Calculated properties

monoclinic Fe2Co3PdPt (space group No. 8) / DFT-LDA (remark: doubtful: it includes the strain energy of another functional's geometry) / energy of mixing from Fe2Co3Pt2 and Fe2Co3Pd2 in the C2/m structure: -1.953 meV/atom